DFT results

According to HSEsol, Rb₃IrH₆ (Fm-3m) (under 3 GPa) has a calculated smallest direct gap of 4.750 eV and a median of the optical transition energies of 9.106 eV.
At the HSE03 level, SrSn₂Se₃ (Immm) (-1.2% [010] uniaxial strain) shows a calculated smallest direct gap of 0.971 eV.